First-principles data

Task: estimate the PBE0@PBE result for Ba2AlTaO6 (space group Fm-3m).
Answer: calculated direct gap E_g,dir 6.136 eV